Computed values

| compound | symmetry | functional | V/N [Å3/atom] |
|---|---|---|---|
| AgSbO₂ | Pma2 | MACE-MPA-0+D3(BJ) (machine-learned potential) | 15.5 |